Calculations on 2-manganese tetraphosphide with r2SCAN meta-GGA yield an energy of formation of -0.3 eV per atom. With r2SCAN meta-GGA, we obtain for TlBa₆Lu₂Ta₃O₁₈ in I4/m an energy of formation of -3.2 eV per atom.